First-principles data

crystal & system & theory & remark & core-level C 1s binding energy (from the vacuum level of the adsorbate-free surface, calibrated to one measured line) [eV] \\
\hline
hydroxylated α-Al2O3(0001) (15.3 bridging OH/nm²) & C atom (in a molecule with no bond to the surface; bonded to 2 H, C and S) of intact adsorbed HexSH, areal coverage of 0.73 per square nanometer & PBEsol ΔSCF on r2SCAN+rVV10 geometries & its lab check passed, but had no case like this & 290.03 \\